Simulation summary

formula, symmetry, case, method, remark, result
TiPt2Cd(213), No. 139, -, r2SCAN, -, E_vac − E_F 4.15 eV
V2O5, No. 129, -, r2SCAN+U+rVV10, -, magnetic moment per atom 0.00 μ_B/atom
Mo16Ru19Ir18Zn27, P-4m2, -, r2SCAN, the magnetic order is undecided, maximum local moment m_max 0.35 μ_B; volume magnetization μ_0M 0.01 T; unsigned degree of spin polarisation at E_F 1 %; energy change from FM to the most stable non-FM ordering 0.0 meV per magnetic atom
V2MnB2(201), No. 127, spin-unpolarized, r2SCAN, -, E_vac − E_F 4.85 eV
Hf2Mo3N6(0001), No. 193, -, r2SCAN, -, E_vac − E_F 3.66 eV
CaY4Cu4Zn(201), No. 83, -, r2SCAN, -, E_surf 1.18 J m⁻²
Ba2CeOsO6(101), No. 225, on: cation, r2SCAN, -, CO adsorption energy (ΔE_ads) at a cationic metal or metalloid center -2.17 eV
BiW2S4Cl3, P312, (0001) surface, r2SCAN, -, E_surf 0.02 J m⁻²